First-principles data

compound & symmetry & case & functional & remark & isotropic ⁷³Ge hyperfine coupling a [MHz] & axial ⁷³Ge hyperfine coupling b (A∥ = a + 2b) [MHz] \\
\hline
alpha-quartz GeO2 & P3121 & Hf on Ge's site next to a vacancy of Ge, charge -1, spin 1/2, about C1 symmetry, nucleus: Ge with 4 O at 1.70 to 1.78 Å, 4.01 Å from the atom with the most spin & DD-PBE0 on HSE06 geometries & the isotropic part lacks core polarization & -0.52 & -0.14 \\
diamond-cubic Ge & Fd-3m & Hg on Ge's site, at the measured lattice, charge 0, spin 1, about C3v symmetry, nucleus: Ge with 3 Ge at 2.42 to 2.44 Å and 1 Hg at 2.57 Å, 2.57 Å from the atom with the most spin, mean of 3 alike & r2SCAN on HSE06 geometries & the ground state is unsure; probably depends on the cell's size; sensitive to the k-mesh; the isotropic part lacks core polarization & -10.9 & -4.56 \\